{"compound": "Zn3GeO4", "space_group": "R3m", "system": "+1.5% biaxial strain in the (0001) plane", "method": "vdW-DF2", "volume [Å³/atom]": 13.9}
{"compound": "CdHgZn2S4", "space_group": "P3m1", "system": "-3% biaxial strain in the (0001) plane", "method": "Stillinger-Weber (force field)", "energy relative to the unstrained cell [meV/atom]": 17.38, "mean in-plane stress, positive in tension [GPa]": -3.941}
{"compound": "chalcopyrite magnesium germanium phosphide", "method": "DFT-LDA", "hole mass (harmonic mean over directions) [m_e]": 0.237}
{"compound": "Pb₂TiHfO₆", "space_group": "P4/mmm, No. 123", "method": "rSCAN", "hole mass (harmonic mean over directions) [m_e]": 0.463}